Computed values

Zr$_2$AsN [P4/mmm, #123] / PET-OMat-S (machine-learned potential) / bulk modulus K: 162 GPa
Hf$_4$TiN$_5$(001) [I4/m, #87], 4.5 Å thick film / GGA-PBEsol / calculated VBM–CBM gap: 0.00 eV
NbCoP [P-62m, #189] / HSE / calculated VBM–CBM gap: 0.00 eV
HfZrS2Se2 [Pm], sheet, 1 layer / HSE06+D3(BJ) (remark: doubtful) / IP: 6.37 eV